DFT results

* Ti2Cu3Si (space group P63/mmc), (10-10) face, slab thickness = 4.2 Å: HSEsol (remark: doubtful: it includes the strain energy of another functional's geometry) surface energy γ 2.11 J m-2
* PtAgCu5Al (space group R3m), (11-20) face, slab thickness = 10.4 Å: MS-B86bl (remark: doubtful: it includes the strain energy of another functional's geometry) surface energy γ 1.35 J m-2
* γ-FeSi2, (110) face, slab thickness = 3.8 Å: LDA surface energy γ 1.92 J m-2
* BaYAgSe3 (space group Cmcm), (110) surface, 8.1 Å film: HSE12s (remark: doubtful: it includes the strain energy of another functional's geometry) surface energy γ 0.54 J m-2
* La2Zr3Zn2 (space group R3m), (11-20) face, slab thickness = 10.2 Å: MACE-MPA-0 (machine-learned potential) surface energy γ 0.99 J m-2
* RbNaHg2Br6 (space group R-3), (11-20) face, slab thickness = 10.7 Å: r²SCAN+D3(BJ) surface energy γ 0.16 J m-2
* Zr3ZnIn2 (space group P4/mmm), (110) surface, 8.7 Å film: PBEsol surface energy γ 1.52 J m-2
* Ca2WO5 (space group C2), (001) face, slab thickness = 10.7 Å: SevenNet-0 (machine-learned potential) surface energy γ 0.62 J m-2
* W2Mo3 (space group I4/mmm), (110) surface, 8.9 Å film: HSE06 (remark: doubtful: it includes the strain energy of another functional's geometry) surface energy γ 3.51 J m-2
* Rb2CuCl2Br2 (space group Cmce), (001) face, slab thickness = 7.1 Å: r2SCAN surface energy γ 0.15 J m-2
* V8Mo (space group I4/mmm), (100) surface, 17.9 Å film: HISS (remark: doubtful: it includes the strain energy of another functional's geometry) surface energy γ 2.67 J m-2
* AgBi2S3Cl (space group P21/m), (010) face, slab thickness = 9.9 Å: LAK (remark: doubtful: it includes the strain energy of another functional's geometry) surface energy γ 0.44 J m-2
* LaPtGe2 (space group Cmcm), (001) surface, 11.0 Å film: rev-vdW-DF2 (remark: doubtful: it includes the strain energy of another functional's geometry) surface energy γ 1.10 J m-2
* TaNbMo2 (space group P4/mmm), (110) surface, 6.8 Å film: PET-MAD-S 1.6 (machine-learned potential) surface energy γ 2.80 J m-2
* Fe2CoAl (space group F-43m), (110) face, slab thickness = 6.0 Å: r2SCAN surface energy γ 2.22 J m-2
* Sr2GeO4 (space group Fddd), (010) face, slab thickness = 5.2 Å: HISS (remark: doubtful: it includes the strain energy of another functional's geometry) surface energy γ 0.62 J m-2
* NbRhNi (space group Amm2), (100) face, slab thickness = 9.6 Å: MS0 (remark: doubtful: it includes the strain energy of another functional's geometry) surface energy γ 2.55 J m-2
* TiVZn4 (space group P4/mmm), (110) face, slab thickness = 9.6 Å: PET-OMat-S (machine-learned potential) surface energy γ 1.41 J m-2
* Hf6PtP2 (space group P-62m), (10-10) surface, 12.7 Å film: WC (remark: doubtful: it includes the strain energy of another functional's geometry) surface energy γ 1.81 J m-2
* In5GaSb6 (space group C2), (100) face, slab thickness = 20.5 Å: r2SCAN surface energy γ 0.45 J m-2
* BaCuAs (space group P213), (001) face, slab thickness = 6.6 Å: LDA (remark: doubtful: it includes the strain energy of another functional's geometry) surface energy γ 0.74 J m-2
* Mg4YPt2 (space group P42/mnm), (001) face, slab thickness = 6.7 Å: HSE06 (remark: doubtful: it includes the strain energy of another functional's geometry) surface energy γ 1.12 J m-2
* FeW3 (space group Fm-3m), (110) surface, 4.4 Å film: PET-OMat-S (machine-learned potential) surface energy γ 2.62 J m-2
* Mg4PtPdGe2 (space group P-6m2), (11-20) face, slab thickness = 10.9 Å: LDA (remark: doubtful: it includes the strain energy of another functional's geometry) surface energy γ 1.08 J m-2
* Sc2C (space group P-3m1), (10-10) face, slab thickness = 11.4 Å: PBEsol (remark: doubtful: the cells may differ in a second way, such as a distortion that only some of them made, so their differences needn't come from the stated change) surface energy γ 1.65 J m-2
* B2 ScZn, (110) face, slab thickness = 14.0 Å: PBEsol surface energy γ 1.48 J m-2
* Hf4CN (space group Cmmm), (010) face, slab thickness = 3.8 Å: r2SCAN surface energy γ 2.34 J m-2
* In2Al2PSb3 (space group Cm), (010) face, slab thickness = 6.6 Å: PET-MAD-S 1.6 (machine-learned potential) surface energy γ 0.60 J m-2
* YRh2B2C (space group I4/mmm), (100) face, slab thickness = 3.7 Å: SevenNet-l3i5 (machine-learned potential) surface energy γ 1.63 J m-2
* TiRu5Si4 (space group P4/mmm), (110) face, slab thickness = 6.2 Å: r²SCAN+SOC (remark: doubtful: it includes the strain energy of another functional's geometry) surface energy γ 1.91 J m-2
* Pd3Te2 (space group Ibam), (010) face, slab thickness = 16.4 Å: HSE06 (remark: doubtful: it includes the strain energy of another functional's geometry) surface energy γ 0.37 J m-2
* Sr2ZrSnO6 (space group P21/c), (010) face, slab thickness = 8.7 Å: r2SCAN surface energy γ 1.40 J m-2